r2SCAN+U predicts that Rb2CuFeCl6 in Fm-3m has a net moment of 0.0 μB/atom. DFT-r2SCAN gives Sn4Ni3Th3 in I-43d a states at the Fermi level per eV per atom of its element (Th 6d) of 0.88, a states at the Fermi level per eV per atom of its element (Th 5f) of 0.41, a states at the Fermi level per eV per atom of its element (Ni 3d) of 0.78, a states at the Fermi level per eV per atom of its element (Sn 5s) of 0.042 and a states at the Fermi level per eV per atom of its element (Sn 5p) of 0.94. DFT-r2SCAN gives GaMgSr2 in P4/mmm a reflectance (450 nm) of 60 %, a reflectance (550 nm) of 63 %, a reflectance (633 nm) of 62 % and a reflectance (650 nm) of 63 %. DFT-r2SCAN predicts that Ga5Pd2Sc4 in P2/m has a width of hyperbolic range of 0.00 eV and a mean interband ε2 from 800 to 2500 nm of 46.